Simulation summary

crystal	space group	case	functional	remark	result
Hf5N5O2	C2/m, monoclinic	vanadium on the Hf site (next to 4 N and 2 O), 1 in 15	r2SCAN	-	density of states within about 0.4 eV of the Fermi level 0.120 states/eV per atom; spin polarisation near the Fermi level 36.65 %; net spin moment of the cell 2.346 μB; largest spin moment on one atom 1.658 μB
NaFeAs	P4/nmm	Co substituting for Fe, 1 in 8	PBE	-	density of states within about 0.4 eV of the Fermi level 0.577 states/eV per atom
body-centered tetragonal Sn	I4/mmm, tetragonal	-	r2SCAN	-	density of states within about 0.4 eV of the Fermi level 0.507 states/eV per atom; elastic constant C11 59.78 GPa; elastic constant C12 51.54 GPa; elastic constant C13 51.88 GPa; elastic constant C33 40.22 GPa; elastic constant C44 8.71 GPa
RuWO5	Pmma	Nb substituting for W, 1 in 4	r2SCAN	-	density of states within about 0.4 eV of the Fermi level 0.182 states/eV per atom
Cd2SnS2Se	I4mm, tetragonal	Al on the Sn site (Al_Sn), 1 in 5	r2SCAN	doubtful: this method may have relaxed the cell to another structure than the given one	density of states within about 0.4 eV of the Fermi level 0.071 states/eV per atom
CoPtNi2Si4	P21/m, monoclinic	-	PBE	-	density of states within about 0.4 eV of the Fermi level 0.291 states/eV per atom
Rh	-	substitutional Fe (Fe_Rh), 6.25% Fe	r2SCAN	-	density of states within about 0.4 eV of the Fermi level 1.252 states/eV per atom; spin polarisation near the Fermi level 1.25 %; net spin moment of the cell 2.475 μB; largest spin moment on one atom 3.278 μB
HfTiSi3Ge	Cm, monoclinic	-	r2SCAN+rVV10	-	density of states within about 0.4 eV of the Fermi level 0.272 states/eV per atom
Ti2CN	R-3m	S substituting for N, 1 in 7	LDA	-	density of states within about 0.4 eV of the Fermi level 0.342 states/eV per atom
Pt2ZnCoO4	P2/m, monoclinic	-	WC	doubtful	density of states within about 0.4 eV of the Fermi level 0.507 states/eV per atom
NbSi2C3	P3m1, trigonal	-	PBEsol	-	density of states within about 0.4 eV of the Fermi level 0.304 states/eV per atom
HfCoNiSi2	I-4m2, tetragonal	Au on the Co site (Au_Co), 20% Au	PBEsol	-	density of states within about 0.4 eV of the Fermi level 0.605 states/eV per atom; spin polarisation near the Fermi level -3.55 %; largest spin moment on one atom 0.344 μB
Ti2Pt2GeSi	Pmn21, orthorhombic	-	MS2	doubtful: the average over energy may be far from the value at the Fermi level itself, and can even change the other way	density of states within about 0.4 eV of the Fermi level 0.409 states/eV per atom
YTi3O6	R3	-	PBE	doubtful	density of states within about 0.4 eV of the Fermi level 0.574 states/eV per atom; spin polarisation near the Fermi level 56.70 %
MoReS2Te2	Imm2, orthorhombic	As on the Te site (As_Te) (next to 2 Mo and 1 Re), 12.5% As	PBEsol	-	density of states within about 0.4 eV of the Fermi level 0.351 states/eV per atom
Ti3Co3Ge2Si	P-6, hexagonal	-	LAK	-	density of states within about 0.4 eV of the Fermi level 0.665 states/eV per atom